| crystal | space group | system | theory | atomic volume [Å³/atom] |
|---|---|---|---|---|
| Ba2HfSTe2Se | No. 71 | - | PBEsol | 31 |
| Ba2TlPCl2 | P-6m2 | +4.5% biaxial strain in the (0001) plane | MS2 | 37 |
| Cu5Al3 | P3m1 | - | r²SCAN | 13 |
| AgPtB | No. 164 | - | r²SCAN | 13 |